Nb₅Ge (space group Cmmm), Va_Nb (q = 0) (site 2 of 3), 24-atom supercell / r2SCAN / maximum displacement of a host atom from its unrelaxed position: 0.139 Å
SnGeSe₂ (space group P2₁/c), isolated sheet, 1 monolayer / LDA / electron affinity (EA): 3.68 eV
Ti₄WCo₃ (space group P4/mmm), (110) face, thickness t = 4.3 Å / BEEF-vdW / work function Φ: 4.15 eV
Y₂MnPt₃Al₄ (space group C222), Tl_Al (site 2 of 3), 1 of 12 replaced / r2SCAN+rVV10 (remark: doubtful: it includes the strain energy of another functional's geometry) / ΔE_sub: 2.05 eV
CsCl2 (space group I4/mmm), neutral H interstitial, 30-atom cell / r2SCAN (remark: doubtful) / maximum spin magnetic moment on a single atom: 0.891 μ_B
Ti3Al (space group P63/mmc), Re substituting for Al, 1 in 6 / PBEsol / ΔE_sub: 1.45 eV
Rh₂Si (space group Pnma), (100) face, thickness t = 10.7 Å / HSE06 (remark: doubtful: it includes the strain energy of another functional's geometry) / surface energy σ: 2.39 J m⁻²
Ru3Rh (space group P-6m2) / MACE-MPA-0 (machine-learned potential) / incompressibility: 340 GPa
MgLa2GeO6 (space group R-3), neutral La vacancy, 30-atom cell / B3LYP / theoretical width of the largest electronic gap close to E_F: 4.485 eV / total spin magnetic moment of the cell: 3 μ_B / maximum spin magnetic moment on a single atom: 0.601 μ_B
Fe5Co3Pd2 (space group P4/mmm) / r2SCAN / incompressibility: 185 GPa
Y₃Au₂Ag (space group P4/mmm), Va_Au (q = 0), supercell size: 24 atoms, reference: pure elements / SevenNet-0 (machine-learned potential) / defect formation energy: 1.77 eV
Ir₄CuGa₃ (space group Fmmm) / PBEsol / electronic DOS in a window of about ±0.4 eV centered on the Fermi energy: 0.382 states/eV per atom